TaWMo2Si8 (Pmmm), In substituting for Si (next to 4 Mo, 5 Si and 1 Ta), 12.5% In by revTPSS -> density of states within about 0.4 eV of the Fermi energy 0.302 states/eV per atom
Na2CrO4 (Cmcm) by hybrid DFT (HSE06) (remark: doubtful) -> calculated maximum bandgap in the neighbourhood of the Fermi energy 4.278 eV, calculated energy separation between the highest filled and lowest empty states 4.278 eV
SrAl4 (I4/mmm, #139), neutral strontium monovacancy, Sr-rich limit, 25-atom supercell by LAK (remark: doubtful: it includes the strain energy of another functional's geometry) -> defect formation energy 2.67 eV
CsScMoWO8 (P3m1, #156) by DFT-PBE -> shear modulus (VRH average) 15.07 GPa, Hill-averaged Young's modulus 37.06 GPa, highest Γ-point phonon frequency of the simulation cell 976.3 1/cm, energy of mixing ΔE_mix (reference states: CsScMo2O8 and CsScW2O8, both in space group P-3m1) 0.034 meV/atom, Poisson's ratio from the Hill-averaged bulk and shear moduli 0.230, polycrystalline longitudinal sound velocity 3.342 km/s